Computed values

With RPBE//rev-vdW-DF2, we obtain for the reaction Ta(CH3)3Cl2(g) + 2 SiH3N(CH3)2(g) → TaSi2(s) + 2 CH3NCH2(g) + 3/2 H2(g) + 3 CH4(g) + 2 HCl(g) (remark: this method missed its lab check, putting depositions too far uphill) an electronic energy change of the reaction, ΔE of -0.04 eV, a Gibbs free energy of reaction at 200 °C and 1 bar partial pressure of each gas of -3.26 eV, a Gibbs free energy of reaction at 300 °C and 1 bar partial pressure of each gas of -3.89 eV and a Gibbs free energy of reaction at 400 °C and 1 bar partial pressure of each gas of -4.51 eV.
With r²SCAN+rVV10, we obtain for antipolar o-ZrO2 (Pbca) with 3.12% Mg cation substitution compensated by 1.56% vacancies on the O sublattice (lattice-matched to the polar phase's (001) plane under -3% biaxial strain, own minimum-energy orientation, cation disorder from a single Zr31MgO63 SQS) (remark: not checked against measurements) a shortest pseudocubic lattice parameter of 4.907 Å, an intermediate pseudo-cubic cell parameter of 5.103 Å and a longest edge of the pseudocubic cell of 5.302 Å.
With PBE0-D3(BJ)//ωB97X-D3(BJ), we obtain for gaseous CrCl3 (name: chromium trichloride) (remark: not checked against measurements) a vertical ionization energy of 10.44 eV, an adiabatic ionization energy of 10.24 eV, a vertical electron affinity (VEA) of 2.94 eV, an adiabatic electron affinity of 3.60 eV and a VDE (anion) of 4.22 eV.
With PBEsol ΔSCF on r²SCAN+rVV10 geometries, we obtain for an I atom (bonded to Hf; I-Hf 2.69 Å; one of 2 alike) of intact adsorbed HfI4 on amorphous SiO2 surface with OH at an areal density of 4.1 nm⁻² (at a coverage of 0.69/nm²) (remark: not checked against measurements; one small patch, and a learned potential made the glass; the surface is metastable, as it has a lower form) an I 3d5/2 binding energy shift relative to I bonded to Hf in gas-phase HfI4 of -1.59 eV.
Calculations on an O atom (bonded to 3 In; 3.26 Å from the defect) at interstitial H (charge -1; as a hydroxyl; nearest metals In at 2.6 Å, In at 2.6 Å, In at 2.8 Å, In at 2.9 Å and In at 3.0 Å) in a-InGaZnO (In:Ga:Zn = 10:1:1) with r²SCAN (remark: not checked against measurements; a learned potential made the glass; it may ionize in a larger cell; metals trap two of the electrons, and in HSE06 such forms are almost never as stable as charge +1; includes a lasting rearrangement of the glass; without the cell's charged background, about 0.2 eV higher per unit of positive charge; with the core hole its sign may differ) yield an initial-state O 1s core-level binding energy shift relative to the O average in the defect-free film of -0.42 eV and an O 1s binding energy shift in the initial-state approximation, relative to the same atom without the defect of 0.10 eV.
With r²SCAN molecular dynamics, we obtain for one impact of a neutral 35 eV Ar atom on bare monoclinic HfO2(-111) (incident along the normal, on a line that passes 0.80 Å from O 1.2 Å below the top and 1.59 Å from Hf 1.2 Å below the top, slab at 0 K) (remark: not checked against measurements; one trajectory, not a mean) a number of substrate bonds left broken of 0.00.
Calculations on surface decomposition of Ti(CH3)Cl* to Ti(CH3)* + Cl* on the Si termination of TiSi2(111) in the C54 phase with harmonic transition-state theory on optB88-vdW//rev-vdW-DF2 (remark: the same calculation in rev-vdW-DF2 missed its lab check on barriers) yield a decadic logarithm of the forward rate coefficient in s⁻¹ at 200 °C of 5.5, a decadic logarithm of the forward rate coefficient in s⁻¹ at 300 °C of 6.9, a decadic logarithm of the forward rate coefficient in s⁻¹ at 400 °C of 7.9 and a log10 of the reverse rate constant in s⁻¹ at 300 °C, per site at unit coverages of 11.1.
Calculations on the reaction GaCl3(g) → GaCl2* + Cl* (dissociative adsorption; the two halves go to opposite ends of two neighbouring dimers) at whichever two nearby dimer atoms give the lowest path (bare Ge and bare Ge) on unpassivated, adsorbate-free Ge(001) surface, 2×1 (slab model with a 2.56 nm² lateral cell) with rev-vdW-DF2//r²SCAN+rVV10 (remark: not checked against measurements) yield a precursor-state adsorption energy before reaction (negative = bound) of -1.98 eV and an energy of reaction from isolated reactants to product, at the best site identified of -1.68 eV.
Calculations on gaseous Fe(dmbd)(CO)2 (name: dicarbonyl(2,3-dimethylbutadiene)iron) with ωB97X-D3(BJ) (remark: a ground state's spin is unsure) yield a ZPE of 4.360 eV.
With HSE06 on r²SCAN geometries, we obtain for an In atom (bonded to 6 O; 3.80 Å from the defect) at an O vacancy (charge 0; the missing O was bonded to 4 In; nearest metals In at 1.7 Å, In at 1.8 Å, In at 2.5 Å, Zn at 2.9 Å and In at 2.9 Å) in amorphous In-Zn oxide (In:Zn = 1:2) (remark: such values missed their lab check, which had only other elements; a learned potential made the glass; includes a lasting rearrangement of the glass) a ¹¹⁵In nuclear quadrupole coupling constant (C_Q) of 288 MHz.
With ωB97M-V//ωB97X-D3(BJ), we obtain for the gas-phase dissociative electron attachment e⁻ + ZnMe2(SMe2) → ZnMe(SMe2) + CH3⁻ (remark: not checked against measurements) a thermodynamic energy threshold E_thr at 0 K of 3.15 eV.
With RPBE//rev-vdW-DF2, we obtain for CHCHCH adsorbed on Ni/Si-terminated NiSi(111) (remark: the same calculation in rev-vdW-DF2 missed its lab check) a ΔE_f [CH4(g)/H2(g) reference] of 3.35 eV.
Calculations on the reaction OH(surface) + 1/2 Cl2(g) → Cl(surface) + 1/2 O2(g) + 1/2 H2(g) on rearranged form of amorphous InGaZnO4 with OH, after replacing 1.7 OH per nm² by Cl (1.16 nm² cell) with rev-vdW-DF2//r²SCAN+rVV10 (remark: not checked against measurements; one patch of a glass that a learned potential made) yield a coverage-averaged reaction energy, 0 → this coverage of 0.78 eV.
Calculations on the gas-phase dissociative ionization e⁻ + AlCl(OH)2 → Al(OH)2 + Cl⁺ + 2 e⁻ with B2GP-PLYP-D3(BJ)//ωB97X-D3(BJ) (remark: not checked against measurements) yield a thermodynamic energy threshold E_thr at 0 K of 17.93 eV.
With DD-PBE0 on HSE06 geometries, we obtain for yttrium at an interstitial site in Si (silicon) (charge +1, spin 1, about C3v symmetry, nucleus: Si with 4 Si at 2.35 to 2.36 Å, 5.99 Å from the atom with the most spin, mean of 3 alike) (remark: the ground state is unsure; the isotropic part lacks core polarization) a ²⁹Si isotropic hf coupling (A_xx + A_yy + A_zz)/3 of -10.5 MHz and a b(²⁹Si) (A∥ = a + 2b) of -0.19 MHz.
With PBEsol, we obtain for Be-alloyed rock-salt MgO containing 6 Be in place of Mg per 16 formula units (one quasirandom arrangement, vanishing stress tensor, sp. gr. P1, pseudocubic directions labeled so that a ≤ b ≤ c) (remark: not checked against measurements; the rock-salt cell is probably only metastable; the rock-salt cell is far from its ideal form) an a of 3.985 Å, a lattice constant b of 4.312 Å, a cell parameter along the c axis of 4.431 Å, a V_cell/Z of 19.03 Å^3 and a largest departure of a unit-cell angle from 90° of 0.9 °.
With r²SCAN with HSE06 band edges, we obtain for interstitial Cl in hexagonal La2O3 (P-3m1) (remark: a lower state may be missing; r2SCAN misplaces the host's 4f levels; the host's gap may be too narrow; the carriers probably lie mostly on the host's atoms; the guest may have taken a host atom's site) an ε(0/+2) − E_v of 1.64 eV and an E_c − ε(0/+2) of 3.65 eV.
With ωB97M-V//PBE0-D3(BJ), we obtain for the gas-phase reaction Si(CH3)3(OC(CH3)(CHC(CH3)(O))) → Si(CH3)3(OH) + CH3C(O)CHCCH2 (remark: this method missed its lab check on main-group barriers) an Eyring activation enthalpy at 298 K (single step) of 306.6 kJ/mol.
With HSE06, we obtain for a-In-Ga-Zn-O (In:Ga:Zn = 1:1:2) containing an O_i defect (site average, E_F at the conduction-band edge, referenced to ½O2) (remark: a learned potential made the glass; not checked against measurements, and a related check on crystals missed) an E_f (q = 0) of 0.92 eV and an E_f (q = -2) of -1.09 eV.
With PBEsol + Boltzmann transport with a constant relaxation time, we obtain for CsCl-type RuZr (crystal structure from r2SCAN) (remark: the same calculation in r2SCAN missed its lab check on Hall coefficients for a constant mean free path) an ordinary R_H at 295 K (low-field limit, negative if electron-like) of 2.80 ×10⁻¹⁰ m³/C.
With LAK, we obtain for ZrTi2Ga4 (I4/mmm) (r2SCAN structure) a G/A (ballistic) across (001) of 0.744 ×10¹⁵ S/m², a G/A (ballistic) across (100) of 0.470 ×10¹⁵ S/m², a G/A (ballistic) across (110) of 0.447 ×10¹⁵ S/m², a G/A (ballistic) across (101) of 0.627 ×10¹⁵ S/m² and a G/A (ballistic) across (111) of 0.585 ×10¹⁵ S/m².
With r²SCAN+rVV10, we obtain for the reaction O-H* + ZrCp(NMe2)3 → O-Zr(C5H5)(NMe2)2* + HNMe2 (first ligand exchange) on hydroxylated monoclinic ZrO2(-111) with 4.5×10¹⁴ cm⁻² bridging OH groups (slab model with a 1.33 nm² lateral cell) (remark: this method missed its lab check on barriers; the saddle covers only part of the step; the saddle may be that of another motion) a reaction barrier starting from an intermediate, E_act of 0.22 eV, a relative energy of the transition state (zero = separated reactants) of -2.10 eV, an E_b,rev referenced to the adsorbed products of 0.40 eV and an overall barrier height, largest energy difference between any state and a later, higher one, counting desorption of 0.27 eV.
Calculations on one Sn atom on free-standing monolayer 1H-MoTe2 with O in place of one Te of the upper face (where it lands from above) with r²SCAN+rVV10 yield a QTAIM charge of Sn of 0.76 e, a Hirshfeld-partitioned spin magnetization on Sn of 0.34 μ_B, a net spin magnetization of 2 μ_B, a shortest Sn–O interatomic distance of 2.14 Å and a shortest Sn–Mo interatomic distance of 3.07 Å.
With PBEsol, we obtain for lanthanum-doped zinc blende AlN, 8.33 at.% on the cation sublattice (relaxed lattice parameters and positions (zero stress), one Al44La4N48 SQS, no configurational averaging) (remark: the same calculation in HSE06 missed its lab check) a calculated band gap (counting any defect levels) of 2.54 eV.
Calculations on one H2 molecule in Si44N62H26 supercell representing amorphous SiN:H with 20 at% H with PBE0-D3(BJ) on r²SCAN+rVV10 geometries (remark: not checked against measurements; the glass is a bond-switching model) yield a solution energy at the most stable site (relative to the free gas, negative if bound, median of 5 cells) of -0.12 eV.
With transition-state theory on HSE06-D3(BJ)//r²SCAN+rVV10, we obtain for H2 adsorbed on native oxide of molybdenum, modeled as amorphous MoO3 with 4.1 OH per nm² (surface cell area 1.46 nm², p = 10 Pa) (remark: not checked against measurements; one patch of a glass that a learned potential made) a log10 of the equilibrium fractional coverage by the intact molecule at 250 °C, ignoring reactions of -7.5.
Calculations on a near-interfacial Si DB (three back bonds to C) with added F in a stack of SiO2 on (1-100)-face 4H-SiC (site 0.3 Å into 4H-SiC from slab interface 1) with HISS (remark: one site in one model; the site was built around H, so may be tight; a lower structure may be missing; not checked against measurements) yield an energy change on passivation with the atomic chemical potential set by F2 molecules and the Fermi level at the center of the 4H-SiC bandgap (negative if energy is released) of -5.83 eV and a passivation reaction energy (negative if exothermic) from HF, releasing 1/2 H2 (Fermi level at mid-gap of 4H-SiC) of -2.79 eV.
With HSE06, we obtain for interstitial H next to interstitial O in zinc-blende SiGe (F-43m) (an ordered alloy, charge 0, spin 1/2, about Cs symmetry, nucleus: Si with 4 Ge at 2.40 Å, 6.0 Å from the atom with the most spin, mean of 2 alike) (remark: this charge is never the stable one; the isotropic part lacks core polarization) a smallest-magnitude principal value of the ²⁹Si hyperfine tensor of -11.6 MHz, a ²⁹Si A-tensor principal component of second-largest magnitude of -12.0 MHz and a ²⁹Si HF tensor principal value A_ii (largest in magnitude) of -18.0 MHz.
Calculations on IrI2 adsorbate on IrSi(011) with Si termination, indexed with axes b < a < c with optB88-vdW//rev-vdW-DF2 (remark: the same calculation in rev-vdW-DF2 missed its lab check) yield a formation energy E_f with respect to solid iridium and gaseous HI and H2 of -2.45 eV.
With scalar-relativistic MP2, we obtain for an isolated pair of neutral Mn and Se atoms (lowest electronic state found, head-on collision, by centre-of-mass energy) (remark: not checked against measurements) a minimum internuclear distance at a collision energy of 1 eV of 1.739 Å, a minimum internuclear distance at a collision energy of 3 eV of 1.656 Å, a minimum internuclear distance at a collision energy of 10 eV of 1.489 Å, a minimum internuclear distance at a collision energy of 30 eV of 1.267 Å, a minimum internuclear distance at a collision energy of 300 eV of 0.787 Å and a minimum internuclear distance at a collision energy of 1000 eV of 0.552 Å.
With r²SCAN+rVV10//rev-vdW-DF2, we obtain for SiHBr3* dissociation to SiBr3* + H* at the (321) surface of molybdenum (remark: the same calculation in rev-vdW-DF2 missed its lab check; it probably has a faster way to split; only an estimate, as no saddle converged; a reactant or product has no intact minimum) a saddle-point energy with respect to the gaseous reactant of -1.16 eV.
With r²SCAN with semicore states, we obtain for an O atom (bonded to 2 In and 2 Zn at 1.93 to 2.22 Å) in amorphous In-Ga-Zn oxide (In:Ga:Zn = 2:1:2) (defect-free, quenched sample 3) (remark: such values missed their lab check; a learned potential made the glass) an electric quadrupole coupling constant C_Q of the O-17 nucleus of -1.45 MHz.